First-principles data

HSE06 on r2SCAN geometries predicts that an O atom (bonded to 3 In and 1 Zn at 2.07 to 2.14 Å) in amorphous oxide of In and Zn in the atomic ratio 2:1 (defect-free, quenched sample 6) (remark: such values missed their lab check; a learned potential made the glass) has a ¹⁷O QCC (C_Q) of 3.43 MHz.

r2SCAN+rVV10 gives OH on graphite(0001) (coverage 0.77 per nm², intact) a distortion energy of the surface on adsorption of 1.17 eV, a ΔE_def of the adsorbate of 0.00 eV, an E_int between the deformed adsorbate and surface of -1.76 eV, an Ec^nl contribution to E_ads of -0.11 eV, a change in zero-point energy upon adsorption of 0.16 eV and a highest harmonic wavenumber of the adsorbate of 3740 cm^-1.

PBEsol ΔSCF on r2SCAN geometries predicts that H_{i}–V_{B} in h-BN (at the measured lattice, charge -2, atom: B with 4 N at 1.53 to 1.64 Å, 3.0 Å from the defect) (remark: such values missed their lab check, which had only other elements) has a B 1s binding energy shift with respect to the pristine bulk of -1.52 eV.

RPBE ΔSCF on r2SCAN+rVV10 geometries predicts that a Cl atom (bonded to Al, and to Ti of the surface; one of 2 alike) of intact adsorbed AlMeCl2 on bare, unpassivated (100) TiN (coverage 0.86 per nm²) (remark: not checked against measurements) has a core-level Cl 2p3/2 binding-energy shift (relative to Cl bonded to Al in gaseous AlMeCl2, after adding the adsorbate-free surface's work function) of -3.14 eV.